Simulation summary

PBEsol+U predicts that Ni incorporated on the Zn sublattice (Ni(Zn)) (site 1 of 2) in ZnAs₂ (No. 14) (1 in 8) (remark: doubtful: the moment doesn't fit the electron count, so bands are partly filled on this k-mesh) has a total spin magnetic moment of the cell of 0.678 μ_B and a largest local spin magnetic moment μ_spin of 0.757 μ_B.
r2SCAN meta-GGA predicts that Sb incorporated on the Se sublattice (Sb(Se)) in Cd₆MgSeTe₆ (No. 160) (1 in 4) has a total spin magnetic moment of the cell of 1 μ_B and a largest local spin magnetic moment μ_spin of 0.304 μ_B.